Cu3In2FeS6 in C2
functional: GGA-PBEsol
remark: not the ground state; doubtful
energy of mixing from CuInS2 and CuFeS2 in the P-4m2 structure: 5.516 meV/atom